Computed values

crystal & space group & system & method & remark & result \\
\hline
the reaction hfac* + N2H4* → Hhfac* + NH2NH* on Rh(211) & - & Hhfac: hexafluoroacetylacetone (enol), hfac: hexafluoroacetylacetonate & harmonic transition-state theory on r²SCAN+rVV10//rev-vdW-DF2 & the same calculation in rev-vdW-DF2 missed its lab check on barriers; the slab's lower magnetic state isn't used & log10 of the reverse reaction rate per site in s⁻¹ at unit coverages and 300 °C 7.8 \\
alpha-alumina & R$\bar{3}$c & Pt incorporated on the Al sublattice (PtAl), q = +1 & r2SCAN & - & d_Pt–O (3 nearest O) 1.99 Å; Pt–O bond-stretching stiffness for each of the 3 O atoms closest to Pt 16.5 eV/Å²; Pt–O distance (4th to 6th nearest O atoms) 2.00 Å; Pt–O stretching force constant for the 4th to 6th nearest O atoms 15.2 eV/Å² \\
reaction HfCl$_{2}$(OH)⁺(g) → HfCl(OH)(g) + Cl⁺(g) & - & - & ωB97M-V//ωB97X-D3(BJ) & not checked against measurements; the spin-orbit correction may lower a closed shell slightly too much & ΔE of dissociation at 0 K 10.69 eV \\
gaseous Sn(OtBu)3⁻ & - & singlet, anion of: tris(tert-butoxo)tin & ωB97X-D3(BJ) & - & length of the shortest bond between central Sn and ligand O 2.045 Å; maximum Sn–O distance (central atom to ligand) 2.087 Å; minimum O-Sn-O angle 91 °; largest ∠O–Sn–O 98 ° \\
PH$_{3}$(ads) → PH$_{2}$(ads) + H(ads) on Si-terminated IrSi(011) (axes b < a < c) & - & - & harmonic transition-state theory on RPBE//rev-vdW-DF2 & the saddle has no imaginary mode on a rigid slab & log10 of the forward rate coefficient in s⁻¹ at 200 °C 9.7; log10 of the forward rate coefficient in s⁻¹ at 300 °C 10.2; log10 of the forward rate coefficient in s⁻¹ at 400 °C 10.5; log10 of the reverse reaction rate per site in s⁻¹ at unit coverages and 300 °C 5.2; common logarithm of the reaction probability per molecule striking the surface from the gas at 300 °C -1.4 \\
TaCl5 adsorbed on Si0.5Ge0.5(100)-(2×1), with one H on each dimer atom & - & coverage 0.82 per nm², intact & r²SCAN+rVV10 & one random arrangement of the alloy & energy cost of deforming the surface to its adsorbed geometry 0.10 eV; ΔE$_{def}$ of the adsorbate 0.21 eV; interaction energy between the distorted adsorbate and distorted surface -1.12 eV; nonlocal dispersion component of E$_{ads}$ -0.44 eV; change in zero-point energy upon adsorption 0.01 eV; highest harmonic wavenumber of the adsorbate 400 cm⁻¹ \\
hydroxylated monoclinic HfO2(-111), with 2.3 terminal OH and 2.3 bridging OH per nm² & - & surface O atom (bonded to 3 Hf, and to Si of the adsorbate; 1.1 Å below the adsorbate-free surface's top heavy atom) beside intact adsorbed SiH3(NiPr2), coverage 0.76 per nm² & r²SCAN on r²SCAN+rVV10 geometries & - & net Bader charge of the oxygen atom in the ground state -1.51 e; final-state Bader charge of O, including the core-hole charge -0.92 e \\
the gas-phase reaction PdMe2(tmeda) → PdMe(tmeda) + Me & - & tmeda: tetramethylethylenediamine & a collision-limit estimate on ωB97M(2)//PBE0-D3(BJ) & not checked against measurements & upper-limit estimate of log10(k$_{∞}$ / s⁻¹) at T = 200 °C -10.4; upper-limit estimate of log10(k$_{∞}$ / s⁻¹) at T = 300 °C -5.2; upper-limit estimate of log10(k$_{∞}$ / s⁻¹) at T = 400 °C -1.6 \\
amorphous InGaZnO4 & - & random atom, defect-free & LAK ΔSCF on r²SCAN geometries & not checked against measurements; a learned potential made the glass & average Ga 2p chemical shift from the mean gallium binding energy in the defect-free film (16 sites) 0.06 eV; Ga 2p core-level binding energy shift relative to the Ga average in the defect-free film (minimum over 16 sites) -0.28 eV; ΔBE(Ga 2p) relative to the Ga mean in the defect-free film (max of 16 sites) 0.64 eV; 1-sigma scatter of the gallium 2p core-electron binding energy shift (ΔCEBE) across 16 sites 0.26 eV; mean Ga 2p core-level binding-energy shift over the 8 sites bonded to 4 O (relative to the Ga mean in the defect-free film) 0.06 eV; mean Ga 2p core-level binding-energy shift over the 7 sites bonded to 5 O (relative to the Ga mean in the defect-free film) 0.04 eV \\
SiI$_{4}$(a) → SiI$_{3}$(a) + I(a) on CoSi(100)-Co/Si & - & - & harmonic transition-state theory on rev-vdW-DF2 & this method missed its lab check on barriers; further bonds break past the saddle & log10 of the reverse reaction rate per site in s⁻¹ at unit coverages and 300 °C 11.5; common logarithm of the reaction probability per molecule striking the surface from the gas at 300 °C 0.0 \\
tungsten & Im$\bar{3}$m & randomly located nitrogen interstitial defects (N_i), 12.0 defects per 100 lattice sites & r²SCAN on PBEsol geometries & - & estimated relative weight of W states in the Fermi-level PDOS 98 %; estimated relative weight of N states in the Fermi-level PDOS 2 % \\
Si(100)-(2×1), with one H on each dimer atom & - & gain peak (mostly the antisymmetric deformation of CH3 bonded to N; the lower in wavenumber of 2 such) in the infrared difference spectrum (after less before, reacting groups only, field normal to the surface, 20 cm-1 line width) of the step Si-H* + Hf(NEtMe)4 → Si-Hf(NEtMe)3* + HNEtMe, 1.2 nm² cell & r²SCAN+rVV10 & the product may have lower forms & vibrational frequency in the harmonic approximation 1466 cm⁻¹ \\